Calculated properties

Calculations on Sc2CuIn (space group P4/mmm) (on the lattice of Sc2AuIn) with PBEsol yield an ab-plane ρ × λ of 12.74 10⁻¹⁶ Ω m² and a ρλ along the c-axis of 15.23 10⁻¹⁶ Ω m².

Calculations on TaZr₃Ga₂ (space group Fmm2) with SCAN (remark: doubtful: the average over energy may be far from the value at the Fermi level itself, and can even change the other way) yield a N(E) within ~0.2 eV of EF of 0.698 states/eV per atom.

Calculations on ScBiO₂I₂ (space group P4mm) with r2SCAN+rVV10 yield a V/N of 22.8 Å³ per atom.

With PET-OMAD-S+D3(BJ) (machine-learned potential), we obtain for Cu₃AuI₄ (space group P-43m) a transverse elastic wave velocity in the polycrystal of 1.224 km s⁻¹ and a θD^el of 138.1 K.

With r2SCAN, we obtain for B2 NiMn (space group Pm-3m) (+0.8% uniaxial strain along [110]) (remark: without LO-TO splitting) a highest optical phonon frequency at Γ of 263 cm⁻¹.

Calculations on In₄NAs₃ (space group P3m1) (at 1.5 GPa) with r2SCAN+SOC yield a N(E) within ~0.2 eV of EF of 0.066 states/eV per atom.

With r2SCAN, we obtain for Sc₄C₂SbTe (space group P-6m2) a calculated band gap of 0.00 eV.

With optB88-vdW, we obtain for La3AsPSe (space group C2/c) (remark: doubtful: it includes the strain energy of another functional's geometry) an E_form of -1.85 eV atom⁻¹.

Calculations on In₂GaAlSb₄ (space group P-4m2) with r2SCAN yield a V/N of 32.1 Å³ per atom.

Calculations on CaCdV₂O₇ (space group C2) with G0W0+BSE yield an EB of the lowest-lying direct exciton of 1.755 eV, an optical gap (lowest bright exciton) of 3.751 eV and a BSE refractive index at 589 nm of 2.001.

Calculations on CuCdAlS3 (space group Cm) with PBEsol (remark: doubtful) yield a harmonic average of the effective mass of holes over crystal directions of 0.451 m₀.

With PBEsol+DMFT, we obtain for NbAu₃ (space group P6₃/mmc) a calculated band gap of 0.00 eV.

Calculations on Ca₂MgCdO₄ (space group Cmmm) with SG4 yield a bulk modulus of 126 GPa.

Calculations on PdSe₂ (palladium diselenide) (space group P2₁/c) (-2% biaxial strain in the (001) plane) with LDA (VWN) (remark: doubtful: the gap is so narrow that the bands may be crossed or inverted) yield a calculated min. direct gap of 0.387 eV.

With optPBE-vdW, we obtain for Li2AgSbS4 (space group I-42m) a calculated min. direct gap of 1.324 eV.

Calculations on IrO2 (space group P42/mnm) (-1% uniaxial strain along [110]) with r2SCAN yield an electron-phonon resistivity at 300 K of 8.3 μΩ-cm. In experiments on unstrained IrO2 (P42/mnm), the resistivity is 50 μΩ cm (300 K).